monoclinic Cd2 Mg1 O6 Zn3(100) surface in C2, film thickness 15.2 Å
functional: HSE
ionization potential: 6.60 eV

Al2NP in R3m, (11-20) surface, 5.2 Å film
functional: PBE+D3(BJ)
ionization potential: 5.31 eV

SrTe2 in Pa-3, (001) surface, 4.0 Å film
functional: HSE06@PBE
ionization potential: 5.04 eV

beta-Ge3N4(0001) surface, film thickness 7.7 Å
functional: PBE0@PBE
ionization potential: 7.16 eV

orthorhombic ordered Mg0.5Zn0.5F2(100) surface in Cmmm, film thickness 10.1 Å
functional: PBE0@PBE
ionization potential: 11.08 eV

hexagonal CdH2O2, 2D sheet, thickness of 4 layers
functional: HSE06@PBE
ionization potential: 5.54 eV

monoclinic Al1 N6 Sc5(100) surface in C2/m, film thickness 14.1 Å
functional: GGA-PBE
ionization potential: 3.15 eV

trigonal ordered Si0.5Sn0.5(11-20) surface in P3m1, H-terminated 4.2 Å slab
functional: HSE06@PBE
ionization potential: 5.33 eV

Al2AsN in Cm, (010) surface, 8.9 Å film
functional: GGA-PBEsol
ionization potential: 4.47 eV

LaSO in Cmce, (110) surface, 13.4 Å film
functional: PBEsol+D3(BJ)
ionization potential: 3.58 eV

trigonal In3 P1 Sb2(11-20) surface in P3m1, film thickness 6.8 Å
functional: PBE+D3
ionization potential: 4.78 eV

In1 Sb1, slab model of the (110) surface, around 9 Å in thickness
functional: GGA-PBE
ionization potential: 4.60 eV